N2 adsorbed on Si-terminated tetragonal WSi2(112) was studied in detailed balance with unit sticking on optB88-vdW//rev-vdW-DF2 (remark: the same calculation in rev-vdW-DF2 missed its lab check on binding energies), where its log10 k_des(200 °C) in s⁻¹ equals 11.7, its log10 k_des(300 °C) in s⁻¹ equals 11.9 and its log10 k_des(400 °C) in s⁻¹ equals 11.9.
antipolar orthorhombic (Pbca) HfO2 with Y on 6.25% of cation sites, compensating vacancies on 1.56% and uncompensated vacancies on 1.56% of O sites (stress-free, one quasi-random Hf30Y2O62 cell) was studied in HSE06 on r2SCAN+rVV10 geometries (remark: not checked against measurements), where its energy above the polar orthorhombic phase (Pca2_1) equals -4.4 meV per formula unit.
Within HSE06 on r2SCAN geometries, an O atom (bonded to 3 Ga at 1.85 to 2.02 Å) in amorphous oxide of In and Ga in the atomic ratio 1:5 (defect-free, quenched sample 2) (remark: such values missed their lab check; a learned potential made the glass) is found to have a ¹⁷O quadrupolar coupling constant C_Q of 5.89 MHz.
initially bare Si0.5Ge0.5(100), with buckled dimers (p(2×2)), after adsorbing 0.8 HF per nm² (1.23 nm² cell) was studied in r2SCAN+rVV10 (remark: one random arrangement of the alloy), where its mean atoms-in-molecules (AIM) charge by Bader partitioning for added F with Si coordination number 1 equals -0.88 e and its mean F-Si bond distance for added F coordinated to 1 Si equals 1.612 angstrom.